Within PBE0-D3(BJ), gaseous NbF3 (remark: a ground state's spin is unsure) is found to have a minimum Nb-F distance from the central atom to a ligand of 1.853 angstrom, a maximum Nb-F distance between the central atom and its ligands of 1.878 angstrom, an intrinsic atomic orbital (IAO) charge of the central Nb atom of 1.49 e and a Bader partial charge on the Nb centre of 2.05 e.
gaseous NbF5(OH2)⁺ (doublet, rearranged, cation of: aquapentafluoroniobium) was studied in ωB97X-D3(BJ), where its shortest Nb–F distance equals 1.798 angstrom and its R_Nb–O equals 4.311 angstrom.